| formula | symmetry | theory | remark | energy of mixing from YIr and YCu in the Pm-3m structure [meV/atom] |
|---|---|---|---|---|
| cubic Y4Cu3Ir | No. 229 | optB88-vdW | doubtful: it includes the strain energy of another functional's geometry | -30.31 |